Calculated properties

| formula | symmetry | system | theory | result |
|---|---|---|---|---|
| tetragonal TiNb$_2$C$_3$ | I4/mmm | - | DFT-r2SCAN | modulus of rigidity 213 GPa; Young's modulus 516 GPa |
| (102) tetragonal AgGaGeSiP$_4$ surface | I$\bar{4}$ | - | DFT-r2SCAN | specific surface energy 0.8 J/m² |
| (001) tetragonal NiZnGa$_4$ surface | P4/mmm | spin polarization neglected | DFT-PBEsol | specific surface energy 0.9 J/m² |
| rhombohedral Fe$_6$Co$_2$Sn | R$\bar{3}$ | - | phonons alone in PBEsol, with the spins held in order, at 300 K | electron-phonon resistivity ρ$_e$-ph at T = 300 K 6.24 micro-ohm cm; phonon-limited electron MFP at 300 K 24.9 nm |